When a SiB3(110) slab (space group Imma) (B-terminated, with 2 B beneath) is calculated with DFT (r2SCAN), the surface energy γ is 2.1 J m⁻². We ran r2SCAN+rVV10 on a KCeGeSe4(10-1) slab (space group P21) (Ce-terminated, with Se beneath) and found that its surface energy γ is 0.4 J m⁻².